First-principles data

* HfNb₂TiO₈ in Cmm2: GGA-PBEsol largest spin moment on one atom 0.487 μB
* nickel titanate in R3c, +1% biaxial strain in the (0001) plane: r²SCAN largest spin moment on one atom 1.607 μB, energy relative to the unstrained cell 1.944 meV/atom, mean in-plane stress, positive in tension 3.380 GPa; vs observed: unstrained NiTiO3 (trigonal, R-3): ordered moment 2.2 μB (for Ni, 4.2 K)